DFT results

formula	space group	theory	remark	excess enthalpy over a mechanical mixture of P4/mmm VCr$_7$ and P4/mmm NbCr$_7$ [meV/atom]
NbV2Cr21	C2/m	HSEsol	doubtful: it includes the strain energy of another functional's geometry	3.555